Within r2SCAN, K3Cu2RhCl9 (space group No. 164) is found to have a formation energy of -1.4 eV per atom.
Within r²SCAN+rVV10, MnN2O2 (space group P21/m) is found to have a m*h,b of 3.9 m0 and a hole mass along the a-axis of 16 m0.
Within r2SCAN, CaHoCuSe3 (space group No. 63) is found to have a CBM effective mass of 0.67 m0.
Sn(PO4)(OH) (space group No. 2) was studied in r2SCAN, where its electron effective mass along a direction 17° from [111] equals 0.53 m0, its electron effective mass along a direction 13° from [01−1] equals 0.54 m0 and its electron effective mass along a direction 10° from [1−10] equals 0.59 m0.
Ti2Pd9Ge (space group No. 123) was studied in r2SCAN, where its colour parameter L* equals 84, its CIELAB a* equals -1, its yellowness (b*) equals 2 and its chroma C* equals 2.
Zn3Ga (space group No. 221) was studied in r2SCAN, where its Zn 3d partial density of states at the Fermi level per eV per Zn atom equals 0.011, its Ga 4s partial density of states at the Fermi level per eV per Ga atom equals 0.066 and its Ga 4p partial density of states at the Fermi level per eV per Ga atom equals 0.39.
CsHgCl3 (space group P32) was studied in r²SCAN+rVV10, where its hole effective mass in the ab plane equals 1.5 m0 and its hole mass parallel to the c-axis equals 1.2 m0.
EuPdPtAl2 (space group No. 129) was studied in r2SCAN, where its absolute value of eQV_zz/h at the palladium nucleus equals 119 MHz and its highest-frequency Pd NQR line equals 35.5 MHz.
Within r²SCAN+rVV10, Sc3SeBr4Cl3 (space group No. 156) is found to have an EFG tensor eigenvalue Vzz for Sc of 0.60 ×10²¹ V/m², an asymmetry parameter of the electric field gradient at Sc of 0.12, an absolute value of eQV_zz/h at the scandium nucleus of 3.21 MHz, a highest-frequency Sc NQR line of 0.686 MHz, an EFG tensor eigenvalue Vzz for Se of 0.24 ×10²¹ V/m² and an asymmetry parameter of the electric field gradient at Se of 0.00.
Within r²SCAN+rVV10, La8SnBi4Te3 (space group No. 166) (remark: metallic, and in good metals electrons carry most of the heat) is found to have a Pugh's ratio B/G of 1.79, a longitudinal wave velocity of 3.65 km/s, a transverse wave speed cT of 2.07 km/s, an average elastic wave velocity vm of 2.30 km/s, a Debye temperature TD of 209 K and a minimum lattice thermal conductivity of 0.40 W/(m K).
ScZn3P3 (space group P63/mmc) was studied in r2SCAN, where its hull distance equals 16 meV atom⁻¹, its cohesive energy (E_coh) equals 3.32 eV per atom and its density equals 4.33 g/cm³.
La2Ir4GaAs3 (space group P-4m2) was studied in r2SCAN, where its La 5d partial density of states at the Fermi level per eV per La atom equals 0.77, its La 4f partial density of states at the Fermi level per eV per La atom equals 0.11, its Ir 5d partial density of states at the Fermi level per eV per Ir atom equals 0.48, its Ga 4s partial density of states at the Fermi level per eV per Ga atom equals 0.088, its Ga 4p partial density of states at the Fermi level per eV per Ga atom equals 0.56 and its As 4s partial density of states at the Fermi level per eV per As atom equals 0.050.
Within r2SCAN, La6Ag2Zn (space group No. 164) is found to have a formation energy of -0.1 eV per atom.
K2MnCl4 (space group P21/c) was studied in r²SCAN+U+rVV10, where its mean Bader charge on potassium atoms equals 0.87 e, its mean Bader charge on manganese atoms equals 1.40 e and its mean Bader charge on chlorine atoms equals -0.78 e.
Within r²SCAN+rVV10, HgIn2Te2 (space group P21/m) is found to have a 400–700 nm absorption cross section per volume of a sphere in water in the small-particle limit of 14 μm²/μm³ and a 700–1350 nm absorption cross section per volume of a sphere in water in the small-particle limit of 8.8 μm²/μm³.
HfZr2Pd2 (space group No. 127) was studied in r2SCAN, where its EFG tensor eigenvalue Vzz for Hf equals 8.70 ×10²¹ V/m², its asymmetry parameter of the electric field gradient at Hf equals 0.00, its absolute value of eQV_zz/h at the hafnium nucleus equals 709 MHz, its highest-frequency Hf NQR line equals 152 MHz, its EFG tensor eigenvalue Vzz for Zr equals 1.69 ×10²¹ V/m² and its asymmetry parameter of the electric field gradient at Zr equals 0.20.
Within r²SCAN+rVV10, K6YbBr8 (space group Fm-3m) is found to have a formation energy of -2.0 eV per atom.
K3AlTe3 (space group No. 14) was studied in r²SCAN+rVV10 shifted to the HSE06 gap, where its RI (long-wavelength limit) equals 2.14, its electronic contribution to the dielectric constant equals 4.57, its RI at 589 nm equals 2.27, its birefringence Δn at long wavelengths equals 0.042, its refractive-index anisotropy at 589 nm equals 0.055 and its Abbe's number equals 12.
Within r2SCAN, La2Pd4AlSn3 (space group No. 115) is found to have a 400–700 nm absorption cross section per volume of a sphere in water in the small-particle limit of 26 μm²/μm³ and a 700–1350 nm absorption cross section per volume of a sphere in water in the small-particle limit of 7.4 μm²/μm³.
Within r2SCAN, Hf2Ti4Al3C3 (space group No. 15) is found to have an EFG tensor eigenvalue Vzz for Hf of 16.3 ×10²¹ V/m², an asymmetry parameter of the electric field gradient at Hf of 0.01, an absolute value of eQV_zz/h at the hafnium nucleus of 1326 MHz and a highest-frequency Hf NQR line of 284 MHz.
Within r2SCAN, YPdAu (space group No. 107) is found to have a mean Bader charge on yttrium atoms of 1.75 e, a mean Bader charge on palladium atoms of -0.79 e and a mean Bader charge on gold atoms of -0.96 e.
PdAgAu2 (space group No. 123) was studied in r2SCAN, where its minimum Pd–Au interatomic distance equals 2.82 Å and its first-neighbor distance r(Ag–Ag) equals 2.90 Å.
La5As4Se (space group Immm) was studied in r²SCAN+rVV10, where its product of resistivity and electron mean free path along the least favourable axis equals 46.1 ×10⁻¹⁶ Ω m².
Within r2SCAN, Pd5Au7 (space group No. 12) is found to have a N(EF) of 0.36 per eV per atom.